1. ZnRb₃H₅ (space group I4/mcm, No. 140): DFT (r2SCAN) magnetization M 0.0 μ_B/atom
2. HgMg₄O₅ (space group C2/m, No. 12): DFT (r2SCAN) magnetization M 0.0 μ_B/atom
3. Lu2Fe3O7 (space group P63/mmc): DFT (r2SCAN) magnetization M 0.0 μ_B/atom
4. V₂In₂O₇ (space group Cm, No. 8): hybrid DFT (HSE06) magnetization M 0.2 μ_B/atom
5. BeCa₂N₂ (space group I4/mmm, No. 139): DFT (r2SCAN) magnetization M 0.0 μ_B/atom
6. RuSr₃O₆ (space group R-3, No. 148): r²SCAN+U (remark: the magnetic order is undecided) magnetization M 0.0 μ_B/atom
7. CoLa₂Si (space group R3m, No. 160): DFT (r2SCAN) magnetization M 0.0 μ_B/atom
8. Ba₂GeTe₂Se₂ (space group P2₁/m, No. 11): r²SCAN+rVV10 magnetization M 0.0 μ_B/atom
9. Al₃TiTh₂ (space group R-3m, No. 166): revTPSS magnetization M 0.0 μ_B/atom
10. CoO₂ (cobalt dioxide) (space group I4/m, No. 87): DFT (r2SCAN) magnetization M 0.0 μ_B/atom
11. Pt₃Hf₃Sb₄ (space group I-43d, No. 220): DFT (r2SCAN) magnetization M 0.0 μ_B/atom
12. Sr₃(BO₃)₂ (strontium orthoborate) (space group R-3c, No. 167): DFT (r2SCAN) magnetization M 0.0 μ_B/atom
13. Ba₂CaB₂O₆ (space group C2/m, No. 12): DFT (r2SCAN) magnetization M 0.0 μ_B/atom
14. cubic Ca₃AsN: DFT (r2SCAN) magnetization M 0.0 μ_B/atom
15. RuLa₃Si₃ (space group C2/m, No. 12): DFT (r2SCAN) (remark: the magnetic order is undecided) magnetization M 0.0 μ_B/atom
16. Co₂SrGeN (space group Cmcm, No. 63): DFT (r2SCAN) magnetization M 0.0 μ_B/atom
17. Rh₅Cr₂ (space group C2/c, No. 15): DFT (r2SCAN) magnetization M 0.0 μ_B/atom
18. NiVO4 (space group C2/c): hybrid DFT (HSE06) magnetization M 0.0 μ_B/atom
19. CaAgF5 (space group P-1): hybrid DFT (HSE06) (remark: the magnetic order is undecided) magnetization M 0.0 μ_B/atom
20. Ca2Ta2O7 (space group Cmcm): DFT (r2SCAN) magnetization M 0.0 μ_B/atom
21. ZnCd₃Te₄ (space group I-42m, No. 121): HSE06+D3 magnetization M 0.0 μ_B/atom
22. Zr3Te2 (space group I4/mmm): DFT (r2SCAN) magnetization M 0.0 μ_B/atom
23. Ge₃Te₄ (space group R-3m, No. 166): r²SCAN+D4 magnetization M 0.0 μ_B/atom
24. Sn₃Co₂S₃ (space group R-3, No. 148): DFT (r2SCAN) magnetization M 0.0 μ_B/atom